transition-state theory on ωB97M-V//r2SCAN+rVV10 gives the reaction O-H* + Zr(NMe2)4 → O-Zr(NMe2)3* + HNMe2 (Zr(NMe2)4 = tetrakis(dimethylamido)zirconium) at a full inhibitor layer of butanethiol (bound by BuSH + OH* → C4H9S* + H2O; 3.0 per nm²) on hydroxylated m-ZrO2(-111) with 4.5 bridging OH/nm² (lateral cell area 1.33 nm², under 10 Pa of gas) (remark: not checked against measurements; an unconfirmed saddle; other bonds change too; the true top may be higher; with estimated vibrations) a log10 of the net turnover frequency in s⁻¹ at 150 °C, neglecting competing reactions of 4.2, a log10 of the net turnover frequency in s⁻¹ at 250 °C, neglecting competing reactions of 3.0 and a log10 of the net turnover frequency in s⁻¹ at 350 °C, neglecting competing reactions of 1.1.